formula	space group	method	me* [m₀]
rhombohedral ordered In0.4Ga0.6P0.2As0.8	#160	DFT-r2SCAN	0.04